Computed values

HSE gives O-site C next to O-site N in m-hafnia (charge 0, spin 1/2, on the O site with 4 Hf at a mean 2.20 Å and the O site with 3 Hf at a mean 2.08 Å, about C1 symmetry, nucleus: Hf with 6 O at 2.02 to 2.36 Å and 1 C at 2.31 Å, 2.31 Å from the atom with the most spin) (remark: this charge is never the stable one; the isotropic part lacks core polarization) a smallest-magnitude principal value of the ¹⁷⁷Hf hyperfine tensor of -22.7 MHz, a ¹⁷⁷Hf HFC principal value A_ii (second largest in magnitude) of -28.0 MHz and a principal component of A(¹⁷⁷Hf) with the largest absolute value of -28.7 MHz.